{"formula": "anti-NiAs-type niobium nitride", "case": "under biaxial strain of -1% in the (10-10) plane", "xc": "DFT-PBE", "near-Fermi-level density of states (DOS, window half-width ≈ 0.2 eV) [states/eV per atom]": 0.197, "mean Fermi velocity ⟨v_F⟩ [10⁵ m/s]": 4.943}